{"compound": "α-AlF3(01-12) at its sixfold-coordinated site", "system": "ligand transfer F* + SiCl4 → Cl* + SiFCl3, which hands Cl to a top Al atom (originally bonded to 6 F; already with 1 Cl in place of as many F), periodic surface cell, 1.92 nm² in area", "method": "RPBE//r2SCAN+rVV10", "remark": "not checked against measurements; the product has a lower form", "reaction energy ΔE = E(separated products) − E(separated reactants) [eV]": 1.28, "ΔE_des of the gaseous product [eV]": 0.07}
{"compound": "Co(CO)2 + CO dissociation channel of the isolated Co(CO)3 molecule", "method": "ωB97M-V//ωB97X-D3(BJ)", "remark": "not checked against measurements; the double hybrid and the other functionals disagree", "bond dissociation energy at 0 K [eV]": 1.14}
{"compound": "copper", "space_group": "Fm-3m", "system": "freestanding 0.48-nm-diameter nanowire oriented along the [111] direction, 10 atoms per period", "method": "r2SCAN", "N_broken/N_bulk for bonds no longer than 3.03 Å in the ideal cut [%]": 50, "fraction of atoms with CN < CN_bulk in the ideal bulk-truncated structure [%]": 100}
{"compound": "the aqueous half-reaction [SnF2(OH)3(H2O)]⁻ + 2 H⁺ + 2 e⁻ ⇌ [SnF2(OH)]⁻ + 3 H2O", "method": "LC-ωPBE-D3(BJ)/SMD//B3LYP-D4 with no outer waters", "remark": "the same calculation in ωB97M-V/SMD missed its lab check; the method's mean absolute error on like measurements is 0.44 V", "E⁰ vs. standard hydrogen electrode [V]": 0.24}
{"compound": "the gas-phase dissociation SbOCl2 → SbCl2 + O", "method": "r2SCAN-D4//ωB97X-D3(BJ)", "remark": "not checked against measurements", "bond dissociation energy at 0 K [eV]": 3.14}
{"compound": "the gas-phase reaction IrCp(C2H4)(CO) → IrCp(C2H4) + CO", "method": "r2SCAN-D4//PBE0-D3(BJ)", "remark": "not checked against measurements", "BDE_298 [kJ/mol]": 281.5}
{"compound": "bare Ru(0001)", "system": "reaction Ru(EtCp)(dmpd) → C14H19Ru* + H* (by C-H scission; Ru(EtCp)(dmpd) = (2,4-dimethylpentadienyl)(ethylcyclopentadienyl)ruthenium) at a full inhibitor layer of butanethiol (bound by BuSH → C4H9S* + ½ H2; 5.7 per nm²), less one molecule per cell,, 1.57 nm² cell", "method": "rev-vdW-DF2//r2SCAN+rVV10", "remark": "not checked against measurements", "energy change of reaction from isolated reactants to adsorbed products [eV]": 1.86}
{"compound": "gas-phase abstraction from PtCl2(CO)2 by SiCl3 to form PtCl(CO)2 and SiCl4", "method": "ωB97M-V//ωB97X-D3(BJ)", "κ_Eck at 100 °C for the highest-lying TS": 1, "κ_Eck at 200 °C for the highest-lying TS": 1, "κ_Eck at 300 °C for the highest-lying TS": 1, "κ_Eck at 400 °C for the highest-lying TS": 1}
{"compound": "O-decorated asymmetric Σ75 (3 -4 0)/(2 -11 10) grain boundary (52.2°) in bcc Mo", "system": "lowest arrangement found, 5.37 solute atoms per nm²", "method": "RPBE", "remark": "not checked against measurements; a lower structure may exist", "mean segregation energy per solute atom from the most favorable site in bulk Mo, negative if bound [eV]": -2.61}
{"compound": "gas-phase dissociation GeH2Me → GeHMe + H", "method": "r2SCAN-D4//ωB97X-D3(BJ)", "remark": "not checked against measurements", "bond dissociation energy at 0 K [eV]": 2.52}
{"compound": "MgCu4In", "space_group": "F-43m", "system": "crystal structure from r2SCAN", "method": "PBEsol", "resistivity–mean free path product, constant-λ approximation [×10⁻¹⁶ Ω m²]": 8.62}
{"compound": "D022 Al3Ti(112) with one adsorbed Cl atom per cell", "system": "periodic surface cell of 110 Å²", "method": "r2SCAN", "d(Ti–Cl), mean over bonds between added atoms and substrate [Å]": 2.25}
{"compound": "gaseous SbO(OH)", "system": "name: hydroxooxoantimony", "method": "ωB97M-V//ωB97X-D3(BJ)", "energy change on structural relaxation of the cation after vertical ionization [eV]": -0.34, "E(anion, optimized) − E(anion, neutral geometry) [eV]": -0.19}
{"compound": "amorphous phase of In-Ga-Zn-O with 3:1:1 cation stoichiometry", "system": "O atom (bonded to 3 In and 1 Ga at 1.91 to 2.62 Å), undefected host, quenched structure no. 1", "method": "HSE06 on r2SCAN geometries", "remark": "such values missed their lab check; a learned potential made the glass", "C_Q(¹⁷O) [MHz]": 4.11}
{"compound": "Cl substituting for Rh at the coincidence interface of RhAl(110) with O-terminated α-quartz SiO2(0001)", "system": "one solute atom per 1.25 nm², matched at 10:6 surface cells, rotated by 0°, SiO2 strained by 0.9% and -1.1%", "method": "RPBE", "remark": "the same calculation in r2SCAN missed its lab check; an idealized interface, with no sites tried inside the SiO2; the partner has distorted; a lower, rearranged form isn't counted; the conductor would break within itself first; the fracture surfaces are metastable; the bare oxygen-rich face may have a lower form", "Rice-Wang change in work of separation per solute atom, solute on the RhAl fracture surface (negative if embrittling) [eV]": 0.29}
{"compound": "alpha-aluminium oxide", "space_group": "R-3c", "system": "C_Al defect, charge 0, spin 1/2, about C3 symmetry, nucleus: Al with 6 O at 1.83 to 1.97 Å, 2.95 Å from the atom with the most spin, mean of 3 alike", "method": "HSE06", "quadrupole coupling constant CQ(²⁷Al) [MHz]": 5.59, "ηQ": 0.46, "Voronoi spin population of the atom [electrons]": 0.003, "s-projected spin magnetization within the atom's PAW sphere [electrons]": 0.001, "local p-channel spin population (PAW-sphere projection) [electrons]": 0.001, "d contribution to the site's PAW-sphere spin magnetisation [electrons]": 0.001}
{"compound": "Ni2Al3", "space_group": "P-3m1", "system": "Al_i defect, lowest-energy non-dumbbell interstitial found, in an open site", "method": "RPBE + dilute-defect thermodynamics with r2SCAN vibrations", "remark": "not checked against measurements", "base-10 logarithm of the equilibrium number of defects per lattice site at 400 °C in the stoichiometric compound": -4.6, "log10 of the equilibrium defect concentration per lattice site at 400 °C with 0.2 at.% excess Al": -4.0, "log10 of the equilibrium defect concentration per lattice site at 400 °C with 0.2 at.% excess Ni": -5.5}
{"compound": "gas-phase dissociative electron attachment e⁻ + InCl2(NHtBu) → InCl(NHtBu)⁻ + Cl", "method": "r2SCAN-D4//ωB97X-D3(BJ)", "remark": "not checked against measurements", "thermodynamic energy threshold E_thr at 0 K [eV]": 1.27}
{"compound": "pristine (010) facet of Pnma NiSi (smallest lattice constant b)", "system": "C atom (in C4H10AlO; bonded to H, O and 2 C) of reacted AlMe2(OiPr) (split into C4H10AlO (on Ni and Si) and CH3 (on Si)), surface coverage 0.44 nm⁻²", "method": "RPBE ΔSCF on r2SCAN+rVV10 geometries", "remark": "not checked against measurements; the thin slab distorts; the surface is metastable, as it has a lower form; other products may be lower", "core-level C 1s binding-energy shift (relative to C bonded to H, O and 2 C in gaseous AlMe2(OiPr), after adding the adsorbate-free surface's work function) [eV]": -0.50}
{"compound": "O vacancy with added NH near the interface of amorphous HfO2 on amorphous In2O3", "system": "depth in a-In2O3 = 1.3 Å, relative to interface 1", "method": "TASK", "remark": "one site in one model; the passivant doesn't stay bonded at the defect; includes a wider rearrangement of the stack; the same calculation in HSE06 missed its lab check", "thermodynamic transition level ε(+4/0) relative to the valence band maximum of amorphous In2O3 [eV]": 1.00}
{"compound": "Ni3Al", "space_group": "Pm-3m", "system": "B trapped at a vacancy of Al, B next to 8 Ni", "method": "r2SCAN+rVV10 on rescaled r2SCAN geometries", "remark": "not checked against measurements; run without spin, though r2SCAN would give the crystal moments", "binding energy of interstitial boron to the vacancy excluding ZPE (positive for attraction) [eV]": 0.63, "vacancy trap binding energy for the boron interstitial (attraction positive, r2SCAN ZPVE included) [eV]": 0.71}
{"compound": "gas-phase dissociative electron attachment e⁻ + Ru(EtCp)Et(CO)2 → RuEt(CO)2⁻ + EtCp", "method": "B2GP-PLYP-D3(BJ)//ωB97X-D3(BJ)", "remark": "not checked against measurements", "thermodynamic energy threshold E_thr at 0 K [eV]": 2.02}
{"compound": "a-HfO2 with a surface OH coverage of 6.7 per nm²", "system": "reaction O-[C4H12NSi]* + HfCpCl3 → O-Hf(C5H5)Cl2* + [C4H12NSi]Cl (HfCpCl3 = trichloro(cyclopentadienyl)hafnium) at a full inhibitor layer of bis(dimethylamino)dimethylsilane (bound by SiMe2(NMe2)2 + H* → SiC4H12N* + C2H7N; 1.7 per nm²), less one molecule per cell,, 1.19 nm² of surface per supercell", "method": "r2SCAN+rVV10", "remark": "not checked against measurements; one patch of a glass that a learned potential made", "ΔE‡ relative to the separated reactants [eV]": 1.09, "activation energy from the adsorbed state [eV]": 2.40, "energy change of reaction from isolated reactants to adsorbed products [eV]": -0.50, "net reaction energy with reactants and products at infinite separation [eV]": 0.31}
{"compound": "reactant complex of the gas-phase reaction Mo(cyclo[CH2CHCHCHCHCHCH])(CO)2 + HOSiH2OSiH2OH → MoH(cyclo[CH2CHCHCHCHCHCH])(OSiH2OSiH2OH)(CO)2", "system": "singlet; second reactant: a molecular model of a pair of neighbouring silanols; surface modeled: silica", "method": "PBE0-D3(BJ)//ωB97X-D3(BJ)", "remark": "not checked against measurements", "enthalpy relative to the separated reactants at 298 K [kJ/mol]": -121.4}